DFT results

Within PET-MAD-S 1.6 (machine-learned potential), substitutional bismuth on the tin site (site 6 of 7) in Sn7Si9 (Pmm2) (1/14 substitution) is found to have a substitution energy E_sub of 0.69 eV.

Mg substituting for Ti in TiCu4 (I4/m) (1 in 6) was studied in r2SCAN+SOC (remark: doubtful: it includes the strain energy of another functional's geometry), where its substitution energy E_sub equals 0.03 eV.

Within DFT (PBEsol), Hf substituting for Y in YPdZn4 (F-43m) (1 in 4) (remark: doubtful: the cells may differ in a second way, such as a distortion that only some of them made, so their differences needn't come from the stated change) is found to have a substitution energy E_sub of 1.00 eV.

Within DFT (PBEsol), Rh substituting for Ta in ferroelectric LiTaO3 (R3c) (1 in 8) is found to have a substitution energy E_sub of 9.04 eV.

Substitutional manganese on the hafnium site (10-fold site) in Hf3Te2 (I4/mmm) (1/15 substitution) was studied in rev-vdW-DF2, where its substitution energy E_sub equals 1.24 eV.

Substitutional sodium on the copper site (site 2 of 2) in kesterite-type Cu2ZnGeTe4 (1/8 substitution) was studied in vdW-DF2 (remark: doubtful: it includes the strain energy of another functional's geometry), where its substitution energy E_sub equals -1.16 eV.

Within DFT-LDA, substitutional selenium on the nitrogen site (site 2 of 3) in Hf3Zr4N7 (R3) (1/14 substitution) (remark: doubtful: it includes the strain energy of another functional's geometry) is found to have a substitution energy E_sub of 4.99 eV.

Substitutional iridium on the titanium site in AlB2-type titanium diboride (P6/mmm) (1/8 substitution) was studied in MS1 (remark: doubtful: it includes the strain energy of another functional's geometry), where its substitution energy E_sub equals 4.64 eV.

Ta substituting for Nb (site 2 of 5) in Nb5CrCN5 (Pm) (1 in 10) was studied in r2SCAN+rVV10 (remark: not the ground state), where its substitution energy E_sub equals 0.10 eV.

Within DFT-LDA, substitutional germanium on the arsenic site in CaMgAsO4F (C2/c) (1/4 substitution) (remark: doubtful: it includes the strain energy of another functional's geometry) is found to have a substitution energy E_sub of 1.83 eV.

I substituting for Se in NaYSSe (R3m) (1 in 7) was studied in DFT (PBEsol), where its substitution energy E_sub equals 1.12 eV.

Substitutional aluminum on the tin site (site 2 of 2) in HgZnSn2Sb4 (I-4) (1/8 substitution) was studied in r2SCAN+rVV10, where its substitution energy E_sub equals -0.23 eV.